Computed values

We ran TASK on Hf substituting for Si near the interface of orthorhombic-phase Hf₀.₅Zr₀.₅O₂(100) on amorphous SiO₂ (2.1 Å into the amorphous SiO2 from interface 2, at a site bonded to 4 O) (remark: one site in one model; a metastable level in HSE06; includes a wider rearrangement of the stack; not converged with the cell's size; the same calculation in HSE06 missed its lab check) and found that its E(+1/0) − E_v, orthorhombic Hf₀.₅Zr₀.₅O₂ is 0.86 eV.